Simulation summary

IrSF (P3m1) / r2SCAN+D3(BJ) / atomic volume 15 A^3/atom
antifluorite Mg2Ge (Fm-3m), Rh substituting for Mg, 3.12% Rh / PBE0 (remark: doubtful: the k-mesh, or the interpolation on it, may be too coarse) / calculated width of the largest electronic gap close to EF 0.791 eV / calculated HOMO-LUMO gap 0.791 eV / net magnetic moment of the simulation cell (spin only) 3 μB / highest spin magnetic moment among all atomic sites 0.307 μB [measured: undoped Mg2Ge (antifluorite, Fm-3m): band gap 0.54 eV (298 K)]
MgCd6ZnSe8 (I-4m2) / vdW-DF3-opt2 / calculated width of the largest electronic gap close to EF 0.625 eV / calculated HOMO-LUMO gap 0.625 eV
K2Sc2As2O (I4/mmm), Sr substituting for K, 1 in 10 / HSE (remark: doubtful: it includes the strain energy of another functional's geometry) / energy of substitution -0.9 eV